Calculated properties

alpha-Zn₂V₂O₇, -1% uniaxial strain along [001] by SevenNet-0+D3(BJ) (machine-learned potential) => energy difference ΔE with respect to the unstrained lattice 0.388 meV per atom, axial stress under uniaxial loading (tensile positive) -0.915 GPa
ordered Ga₀.₆₂₅Al₀.₃₇₅Te₀.₁₂₅Se₀.₈₇₅ in P3m1, -0.75% biaxial strain in the (0001) plane by rVV10 => energy difference ΔE with respect to the unstrained lattice 0.947 meV per atom, mean in-plane normal stress in the tension-positive convention -0.777 GPa
vulcanite CuTe in Pmmn, +4.5% biaxial strain in the (001) plane by optB88-vdW (remark: doubtful) => energy difference ΔE with respect to the unstrained lattice 14.01 meV per atom
Ruddlesden-Popper Ba₂ZrO₄ in I4/mmm, +2.25% shear strain between [110] and [001] by WC => energy difference ΔE with respect to the unstrained lattice 1.262 meV per atom, tangential stress 1.077 GPa
LuZnPO in R3̄m, -2.4% uniaxial strain along [1-100], other dimensions held by MACE-MPA-0 (machine-learned potential) => energy difference ΔE with respect to the unstrained lattice 5.719 meV per atom, axial stress under uniaxial loading (tensile positive) -4.894 GPa
BaNbP₂O₈ in C2/m, +2.25% uniaxial strain along [100] by MACE-MPA-0 (machine-learned potential) => energy difference ΔE with respect to the unstrained lattice 1.306 meV per atom, axial stress under uniaxial loading (tensile positive) 1.199 GPa
NaZnSeH in R3̄m, -1.5% biaxial strain in the (11-20) plane by rev-vdW-DF2 => energy difference ΔE with respect to the unstrained lattice 1.673 meV per atom, mean in-plane normal stress in the tension-positive convention -0.967 GPa
ZrTa₂C in Cmmm, +2% biaxial strain in the (001) plane by PET-OMat-S (machine-learned potential) => energy difference ΔE with respect to the unstrained lattice 16.18 meV per atom, mean in-plane normal stress in the tension-positive convention 7.641 GPa
Sc₃Cu₂Zn in P4/mmm, -0.5% uniaxial strain along [110] by MACE-MPA-0 (machine-learned potential) => energy difference ΔE with respect to the unstrained lattice 0.153 meV per atom, axial stress under uniaxial loading (tensile positive) -0.558 GPa
ordered In₀.₆Al₀.₄P₀.₄As₀.₆ in Imm2, +4.5% shear strain between [100] and [001] by MACE-MPA-0 (machine-learned potential) => energy difference ΔE with respect to the unstrained lattice 6.626 meV per atom, tangential stress 1.826 GPa
KInS in P2₁/m, +1% biaxial strain in the (001) plane by GGA-PBEsol => energy difference ΔE with respect to the unstrained lattice 0.478 meV per atom, mean in-plane normal stress in the tension-positive convention 0.259 GPa
SrAl₂C₂ in P3̄m1, +1% biaxial strain in the (0001) plane by GGA-PBEsol => energy difference ΔE with respect to the unstrained lattice 2.420 meV per atom, mean in-plane normal stress in the tension-positive convention 2.885 GPa
rock-salt SnTe in Fm-3m, +2% uniaxial strain along [110] by BEEF-vdW => energy difference ΔE with respect to the unstrained lattice 2.002 meV per atom, axial stress under uniaxial loading (tensile positive) 0.944 GPa
B₃As₂Sb in I4̄m2, +2% biaxial strain in the (001) plane by OFR2 => energy difference ΔE with respect to the unstrained lattice 9.371 meV per atom, mean in-plane normal stress in the tension-positive convention 4.879 GPa
Mg₂C₃ in C2/m, +2.4% uniaxial strain along [001] by r²SCAN => energy difference ΔE with respect to the unstrained lattice 1.528 meV per atom, axial stress under uniaxial loading (tensile positive) 1.888 GPa
BN in Fmm2, +1% biaxial strain in the (010) plane by r²SCAN+rVV10 => energy difference ΔE with respect to the unstrained lattice 5.835 meV per atom, mean in-plane normal stress in the tension-positive convention 10.75 GPa